Calculated properties

formula	space group	case	method	result
CeNi2P2	No. 139	-	r2SCAN	cell parameter a 3.933 Å; calculated density 7.352 g cm⁻³; average nearest-neighbor distance ⟨dNN⟩ 2.428 Å; shortest center-to-vertex distance in the P coordination polyhedron 2.280 Å
Sr2LaTaO6	No. 12	biaxial ε∥ = -3%, (001) plane	HSE06	cell parameter a 9.894 Å; lattice constant b 5.797 Å; c-axis lattice parameter 6.053 Å; calculated density 6.685 g cm⁻³; average nearest-neighbor distance ⟨dNN⟩ 2.128 Å; shortest center-to-vertex distance in the La coordination polyhedron 2.355 Å